Computed values

r²SCAN predicts that rhombohedral Bi has a calculated band gap Eg of 0.0 eV. When Bi (R-3m) is measured, the smallest direct gap is 0.01 eV (semimetal, gap at L point, approximate).

r²SCAN predicts that Ni2B (I4/mcm, #140) has a ΔHf of -0.3 eV per atom. Experiment gives Ni2B (I4/mcm) a formation enthalpy of -63.8 kJ/mol (tetragonal, 298 K).

PET-OMAD-S (machine-learned potential) predicts that GaAlTeSSe (Pc, #7) ((2,2) superlattice) has a bulk modulus K of 24 GPa.

PBEsol predicts that CuAlTe2 (I-42d) has a me* of 0.10 m0.

PBEsol predicts that Cu2MoTaTi2 (P4mm, #99) ((1,1) superlattice) has a ΔHf of -0.2 eV per atom.

MACE-MPA-0 (machine-learned potential) gives CuCo2Ti (P4/mmm, #123) a Voigt–Reuss–Hill shear modulus of 86.68 GPa, a Hill-averaged Young's modulus of 225.8 GPa, a C11 of 266.1 GPa, a C12 of 108.3 GPa, a C13 of 180.5 GPa and a C33 of 282.9 GPa.

PET-MAD-S 1.6 (machine-learned potential) predicts that AgNb5 (Cmmm, #65) has a ΔHf of 0.1 eV per atom.

HSE06 gives TiCu5 (Cmmm) a cell volume per atom of 13 Å^3/atom.

r²SCAN gives Co2ZrSiGe (Cmme) (2 + 2 superlattice) a density of 7.440 g/cm^3, an average nearest-neighbour interatomic distance of 2.370 Å, a cell parameter a of 5.312 Å, a length of lattice vector b of 9.775 Å, a lattice constant c of 10.65 Å and an avg. distance from Si to its 5 NNs of 2.267 Å.

PBEsol predicts that Ni4Co2MoMn (P4/mmm, #123) ((2,2) superlattice) has a magnetic moment of 0.6 μB/atom.

PBEsol+D3(BJ) predicts that CuBaSb (P6_3/mmc, #194) has a Voigt–Reuss–Hill shear modulus of 37.84 GPa, a Hill-averaged Young's modulus of 93.14 GPa, a C11 of 124.0 GPa, a C12 of 35.94 GPa, a C13 of 36.74 GPa and a C33 of 70.30 GPa.

r²SCAN predicts that AuCdTi2 (P2_1/m, #11) ((4,4) superlattice) has an electronic density of states near the Fermi level (within about 0.4 eV) of 0.681 states/eV per atom.

PBEsol gives MoCs2I3Br3 (P3m1, #156) ((1,1) superlattice) a ΔHf of -1.1 eV per atom.

r²SCAN predicts that Ga2In2PN2Sb (C2, #5) ((1,1) superlattice) has a ΔHf of -0.1 eV per atom.

B3LYP gives ordered Hg0.5Zn0.5S (Cm, #8) a calculated band gap Eg of 1.8 eV.

OFR2 predicts that CdPd2W (R-3m, #166) has a calculated band gap Eg of 0.0 eV.